Computed values

crystal; system; functional; remark; result
amorphous In-Ga-Zn oxide (In:Ga:Zn = 1:3:6); "O atom (bonded to 3 Zn; 2.94 Å from the defect) at interstitial H (charge -1; as H on metal; nearest metals Zn at 1.6 Å, Ga at 2.4 Å, Zn at 2.8 Å, Zn at 2.9 Å and Zn at 3.0 Å)"; DFT-r2SCAN; "such values missed their lab check; a learned potential made the glass; usually not the lowest form at this charge"; "¹⁷O quadrupole coupling constant (C_Q) 4.54 MHz; η (EFG) 0.74"
amorphous In-Ga-Zn oxide (In:Ga:Zn = 1:3:2); O atom (bonded to 1 In and 2 Ga at 1.85 to 2.15 Å), defect-free, quenched sample 3; HSE06 on r²SCAN geometries; "such values missed their lab check; a learned potential made the glass"; ¹⁷O quadrupole coupling constant (C_Q) 4.66 MHz
amorphous indium gallium zinc oxide with an atomic ratio of In:Ga:Zn = 2:1:2; O atom (bonded to 1 In, 1 Ga and 2 Zn at 1.89 to 2.19 Å), defect-free quenched configuration #4; DFT-r2SCAN; "such values missed their lab check; a learned potential made the glass"; "¹⁷O quadrupole coupling constant (C_Q) 3.36 MHz; η (EFG) 0.87"
amorphous indium gallium zinc oxide with an atomic ratio of In:Ga:Zn = 3:1:2; O atom (bonded to 1 In, 1 Ga and 1 Zn at 1.85 to 2.08 Å) (the higher in coupling of 2 such), defect-free quenched configuration #6; HSE06 on r²SCAN geometries; "such values missed their lab check; a learned potential made the glass"; ¹⁷O quadrupole coupling constant (C_Q) 5.32 MHz
amorphous indium gallium zinc oxide with an atomic ratio of In:Ga:Zn = 5:1:6; "O atom (bonded to 2 In and 1 Zn; to 2 In and 2 Zn without the defect; 2.21 Å from the defect) at an O vacancy holding one H (charge +1; as H on metal; the missing O was bonded to 2 In and 2 Zn; nearest metals Zn at 2.2 Å, In at 2.2 Å, Zn at 2.6 Å, Zn at 2.6 Å and In at 2.7 Å)"; DFT-r2SCAN; "such values missed their lab check; a learned potential made the glass"; "¹⁷O quadrupole coupling constant (C_Q) 4.77 MHz; η (EFG) 0.15"
melt-quenched amorphous InGaZnO4 (quench rate 270 K/ps); O atom (bonded to 2 Ga and 1 Zn at 1.82 to 2.12 Å), defect-free quenched configuration #7; r²SCAN with semicore states; "such values missed their lab check; a learned potential made the glass"; ¹⁷O quadrupole coupling constant (C_Q) 5.18 MHz
amorphous indium gallium zinc oxide with an atomic ratio of In:Ga:Zn = 5:1:3; O atom (bonded to 2 In and 1 Ga at 1.83 to 2.15 Å), defect-free quenched configuration #3; r²SCAN with semicore states; "such values missed their lab check; a learned potential made the glass"; ¹⁷O quadrupole coupling constant (C_Q) 4.16 MHz
amorphous indium gallium zinc oxide with an atomic ratio of In:Ga:Zn = 4:2:3; "O atom (bonded to 3 In; 3.14 Å from the defect) at an O vacancy holding two H (charge 0; as two H on metals; the missing O was bonded to 3 In; nearest metals In at 2.0 Å, In at 2.2 Å, In at 2.3 Å, Ga at 3.0 Å and Zn at 3.1 Å)"; LAK on r²SCAN geometries; "such values missed their lab check; a learned potential made the glass"; ¹⁷O quadrupole coupling constant (C_Q) 5.60 MHz
amorphous indium gallium zinc oxide with an atomic ratio of In:Ga:Zn = 3:1:1; "O atom (bonded to 2 In, 1 Ga and 1 Zn; 2.89 Å from the defect) at interstitial H (charge -1; as H on metal; nearest metals Zn at 1.7 Å, In at 1.9 Å, In at 3.0 Å, In at 3.3 Å and Ga at 3.4 Å)"; LAK on r²SCAN geometries; "such values missed their lab check; a learned potential made the glass; usually not the lowest form at this charge"; ¹⁷O quadrupole coupling constant (C_Q) 2.94 MHz
amorphous oxide of Ga and Zn in the atomic ratio 1:2; "O atom (bonded to 1 Ga and 3 Zn; 3.66 Å from the defect) at an O vacancy holding one H (charge -1; as H on metal; the missing O was bonded to 4 Zn; nearest metals Zn at 1.6 Å, Zn at 1.8 Å, Zn at 1.9 Å, Zn at 2.1 Å and Zn at 2.9 Å)"; LAK on r²SCAN geometries; "such values missed their lab check; a learned potential made the glass; it may ionize in a larger cell; metals trap two of the electrons, and in HSE06 such forms are almost never as stable as charge +1"; ¹⁷O quadrupole coupling constant (C_Q) -3.71 MHz
amorphous In2O3; "O atom (bonded to 4 In; 3.20 Å from the defect) at an O vacancy (charge +2; the missing O was bonded to 4 In; nearest metals In at 2.2 Å, In at 2.5 Å, In at 2.9 Å, In at 3.0 Å and In at 3.6 Å)"; HSE06 on r²SCAN geometries; "such values missed their lab check; a learned potential made the glass"; ¹⁷O quadrupole coupling constant (C_Q) 2.99 MHz
amorphous In-Ga-Zn oxide (In:Ga:Zn = 2:1:1); O atom (bonded to 2 In and 1 Ga at 1.88 to 2.12 Å), defect-free, quenched sample 6; HSE06 on r²SCAN geometries; "such values missed their lab check; a learned potential made the glass"; ¹⁷O quadrupole coupling constant (C_Q) 5.68 MHz
amorphous In-Zn oxide (In:Zn = 1:5); "O atom (bonded to 3 In and 1 Zn; 3.80 Å from the defect) at interstitial H (charge +1; as a hydroxyl; nearest metals Zn at 2.4 Å, Zn at 2.5 Å, Zn at 2.6 Å, Zn at 2.6 Å and Zn at 2.7 Å)"; DFT-r2SCAN; "such values missed their lab check; a learned potential made the glass; includes a lasting rearrangement of the glass; the sign means little, as η is near 1"; "¹⁷O quadrupole coupling constant (C_Q) -2.51 MHz; η (EFG) 0.97"
amorphous oxide of In and Zn in the atomic ratio 5:1; "O atom (bonded to 4 In; 3.13 Å from the defect) at interstitial H (charge -1; as H on metal; nearest metals In at 2.0 Å, In at 2.0 Å, In at 2.7 Å, In at 3.1 Å and In at 3.2 Å)"; DFT-r2SCAN; "such values missed their lab check; a learned potential made the glass; usually not the lowest form at this charge; includes a lasting rearrangement of the glass"; "¹⁷O quadrupole coupling constant (C_Q) -1.65 MHz; η (EFG) 0.67"
amorphous oxide of Ga and Zn in the atomic ratio 5:1; "O atom (bonded to 2 Ga and 1 Zn; 3.89 Å from the defect) at an O vacancy holding two H (charge 0; as two H on metals; the missing O was bonded to 3 Ga; nearest metals Ga at 1.6 Å, Ga at 2.0 Å, Ga at 2.1 Å, Ga at 3.5 Å and Ga at 3.5 Å)"; DFT-r2SCAN; "such values missed their lab check; a learned potential made the glass"; "¹⁷O quadrupole coupling constant (C_Q) 4.97 MHz; η (EFG) 0.20"
amorphous oxide of In and Ga in the atomic ratio 1:2; "O atom (bonded to 2 In and 1 Ga; 3.30 Å from the defect) at an O vacancy holding two H (charge 0; as two H on metals; the missing O was bonded to 4 Ga; nearest metals Ga at 1.6 Å, Ga at 2.1 Å, Ga at 2.3 Å, Ga at 2.3 Å and Ga at 3.2 Å)"; HSE06 on r²SCAN geometries; "such values missed their lab check; a learned potential made the glass"; ¹⁷O quadrupole coupling constant (C_Q) 4.65 MHz